DFT results

We ran transition-state theory on r²SCAN+rVV10 on the reaction C2H3O2* + H2 → AcOH + H* at a full inhibitor layer of acetic acid (bound by AcOH → C2H3O2* + ½ H2; 7.4 per nm²) on pristine W(110) (1.48 nm² surface unit cell, gas-phase pressure of 10 Pa) (remark: this method missed its lab check on layers' densities and losses) and found that its Arrhenius activation energy of the reaction from the adsorbed state (250 °C) is 1.68 eV, its log10 of the prefactor of the reaction from the adsorbed state in s⁻¹ (250 °C) is 10.3, its log10 of the rate constant of the reaction from the adsorbed state in s⁻¹ (250 °C) is -5.8, its log10 of the reverse rate constant in s⁻¹ (250 °C) is 6.2, its Arrhenius activation energy of desorption of the gaseous product (250 °C) is 0.84 eV and its log10 of the prefactor of desorption of the gaseous product in s⁻¹ (250 °C) is 18.5.

We ran r²SCAN+rVV10 on the ligand transfer F* + AlCl(CH3)2 → CH3* + AlFCl(CH3), which hands CH3 to a top Y atom (originally bonded to 8 F) on YF3(010) (1.66 nm² cell) and found that its Bader charge of the reacting Y atom at the transition state is 2.34 e, its Bader charge of the reacting F atom at the transition state is -0.87 e, its Bader charge of the reacting Al atom at the transition state is 2.50 e and its Bader charge of the reacting C atom at the transition state is -0.47 e.

We ran r²SCAN+rVV10 on single Pd atom on free-standing ML 1H-MoS₂ with an in-plane S divacancy, both vacancies in the top face at adjacent sites (at the site where it settles coming from above) and found that its Bader charge of Pd is -0.16 e, its Hirshfeld moment of Pd is 0.00 μB, its net spin moment is 0 μB and its shortest Pd-Mo distance is 2.62 Å.

When the reaction Al(C2H5)(Cp)* → Al(Cp)* + C2H5* on Al-terminated RuAl(100) is calculated with optB88-vdW//rev-vdW-DF2 (remark: this method puts whole depositions too far uphill), the reaction energy (each species adsorbed separately) is 0.37 eV.

We ran r2SCAN meta-GGA on an O atom (bonded to 4 In; 3.81 Å from the defect) at an O vacancy (charge +2; the missing O was bonded to 2 In, 1 Ga and 1 Zn; nearest metals Zn at 2.1 Å, In at 2.4 Å, Ga at 2.5 Å, In at 2.7 Å and Zn at 3.3 Å) in amorphous mixed oxide of indium, gallium and zinc in the atomic proportions 3:1:1 (remark: such values missed their lab check; a learned potential made the glass; includes a lasting rearrangement of the glass) and found that its quadrupole coupling C_Q of ¹⁷O is -2.05 MHz and its field-gradient asymmetry η is 0.15.

When the N-Li pair (N(O)–Liᵢ) in β-gallium oxide (most favourable atomic arrangement for each defect charge) is calculated with r2SCAN meta-GGA (remark: not checked against measurements), the relaxation volume (charge 0) is 9.3 Å³, the slope of the formation energy with tensile biaxial strain in the (001) plane (charge 0) is -210 meV/% and the slope of the formation energy with tensile strain under uniaxial stress along [100] (charge 0) is -125 meV/%.

When the exchange reaction HfCl₄(g) + BH₃(g) → HfHCl₃(g) + BH₂Cl(g) is calculated with PW6B95-D3(BJ)//ωB97X-D3(BJ) (remark: not checked against measurements), the reaction enthalpy at 298 K is 98.0 kJ/mol.

We ran PBEsol on r²SCAN+rVV10 geometries on perovskite LaAlO3 ((001) film at +3% biaxial strain, space group Imma, pseudocubic axes a ≤ b) (remark: not checked against measurements) and found that its mean Born effective charge of O along a is -2.48 e, its mean Born effective charge of O along b is -2.48 e and its mean Born effective charge of O along c is -2.39 e.

We ran r²SCAN ΔSCF on a metal with a share of the trapped electrons at an O vacancy holding one H (charge -1; with two electrons trapped on metals) in a-InGaZnO₄ at a low density of 4.75 g/cm³ (remark: not checked against measurements; a learned potential made the glass; without the cell's charged background, about 0.2 eV higher per unit of positive charge; some sites may ionize in a larger cell; some sites aren't minima in HSE06; most sites are probably less stable than at charge +1) and found that its core-level Ga 2p binding-energy shift (relative to its element's mean in the defect-free film, mean over 5 sites where that is Ga) is -0.66 eV, its core-level Ga 2p binding-energy shift (relative to its element's mean in the defect-free film, lowest of 5 sites where that is Ga) is -0.99 eV and its core-level Ga 2p binding-energy shift (relative to its element's mean in the defect-free film, highest of 5 sites where that is Ga) is -0.03 eV.

We ran r2SCAN meta-GGA on an O vacancy near the interface of SiO2 on Si3N4 (5.1 Å into the amorphous SiO2 from interface 1, at a site bonded to 2 Si, Fermi level at the VBM of amorphous Si3N4, against O2 molecules) (remark: one site in one model; includes a wider rearrangement of the stack; not checked against measurements) and found that its formation energy (charge +1) is 5.07 eV.

We ran RPBE on a vacancy (VNb) in cubic niobium [Im-3m] (lowest-energy structure on the migration pathway) (remark: the same calculation in PBEsol missed its lab check) and found that its relaxation volume is -7.7 Å³.

When an interstitial O at the 180° domain wall on (010) in polar orthorhombic (Pca21) HfO2 (no sign change of the tetragonal X_2⁻ mode, polar layers in register, net charge -2, defect at fractional position (0, 0, 0.5) of the nonpolar parent, wall area 53 Å² per defect, wall migration by the shift-inside path (O stays in its cation tetrahedron)) is calculated with HSE06 on r²SCAN+rVV10 geometries (remark: not checked against measurements; the defect partly reverses its neighbours; the defect changes its form as the wall passes; a layer can be half reversed, so the wall's places are only nominal; the extra O can hold its layer partly reversed; the wall slides freely from some places; uncorrected for its images' field, which can attract the wall), the highest overall climb for the wall to pass the defect (easier direction) is 0.578 eV and the highest overall climb for the wall to pass the defect (harder direction) is 0.578 eV.